First-principles data

- KYVO$_{4}$ in P4/nmm: r²SCAN+U average volume per atom 13.4 Å3/atom
- AgAl3Te5 in P1, no spin: DFT-r2SCAN ρ 4.82 g/cm³, cohesive energy per atom 3.27 eV per atom
- PbNbS$_{2}$ in P6$_{3}$/mmc: r²SCAN+rVV10 enthalpy of formation -1.06 eV per atom
- TlAcF$_{6}$ in P2$_{1}$/m: DFT-PBEsol enthalpy of formation -2.98 eV per atom